Computed values

formula, case, theory, ⁷Li A-tensor eigenvalue with the smallest absolute value [MHz], intermediate-magnitude principal component of the ⁷Li HFC tensor [MHz], largest-magnitude principal value of the ⁷Li hyperfine tensor [MHz]
gallium nitride, "Fe on the Ga site next to a Li interstitial, charge +1, spin 5/2, about Cs symmetry, nucleus: Li with 3 N at 1.93 to 1.94 Å and 6 Ga at 2.31 to 2.40 Å, part of the defect, 3.92 Å from the atom with the most spin", HSE06, 0.86, 0.90, 2.77